{"compound": "pyridine adsorbed on amorphous SiO2 with 2.1 OSiMe3 and 2.1 OH per nm²", "system": "adsorbed as the whole molecule, 0.69 per square nanometre", "method": "rev-vdW-DF2//r2SCAN+rVV10", "remark": "not checked against measurements; distant slab atoms move, so it may depend on the cell's size; one small patch, and a learned potential made the glass; the surface is metastable, as it has a lower form", "energy of adsorption, negative when adsorption is favorable [eV]": -0.74}
{"compound": "trimethylaluminum (TMA) on H-terminated Si(111) (one H per top-layer Si atom)", "system": "adsorbed as the whole molecule, 0.87 per square nanometre", "method": "CCSD(T)-corrected RPA+rSE//r2SCAN+rVV10", "remark": "not checked against measurements; counts from the monomer, though the vapour can be largely dimers", "energy of adsorption, negative when adsorption is favorable [eV]": -0.38}